Calculated properties

Q: What does PBEsol on HSE06 geometries give for Cd_Ge in diamond-cubic Ge [Fd-3m, no. 227] (at the measured lattice, charge -1, spin 1/2, about Cs symmetry, nucleus: Ge with 4 Ge at 2.43 to 2.46 Å, 6.28 Å from the atom with the most spin) (remark: probably depends on the cell's size; sensitive to the k-mesh; the isotropic part lacks core polarization)?
A: The isotropic ⁷³Ge hyperfine coupling a is -1.62 MHz and the axial ⁷³Ge hyperfine coupling b (A∥ = a + 2b) is -0.84 MHz.